DFT results

At the DFT-PBEsol level, tetragonal ordered SrBr$_{0.5}$Cl$_{1.5}$ in P$\bar{4}$m2, No. 115 shows a CBM effective mass of 0.35 mₑ. At the DFT (r2SCAN) level, orthorhombic ordered Mg$_{0.2}$Hg$_{0.8}$S$_{0.2}$Te$_{0.8}$ in Imm2, No. 44 (-1% uniaxial strain along [001]) (remark: without LO-TO splitting) shows a maximum zone-center phonon frequency (no LO-TO splitting) of 307 cm-1. At the r2SCAN+SOC level, cubic ScCu$_{4}$Sn in F$\bar{4}$3m, No. 216 shows an average volume per atom of 14.5 Å³/atom. At the DFT (r2SCAN) level, rhombohedral SnGeO$_{3}$ in R3m, No. 160 shows an average volume per atom of 11.5 Å³/atom.